Computed values

Q: What does HSE06 on r2SCAN geometries give for an O atom (bonded to 1 In and 2 Zn; 3.73 Å from the defect) at an O vacancy (charge 0; the missing O was bonded to 1 In and 2 Zn; nearest metals In at 1.7 Å, Zn at 1.7 Å, Zn at 2.6 Å, In at 3.5 Å and In at 3.6 Å) in a-In-Zn-O (cation ratio In:Zn = 5:1) (remark: such values missed their lab check; a learned potential made the glass)?
A: The oxygen-17 quadrupolar coupling C_Q is 4.98 MHz.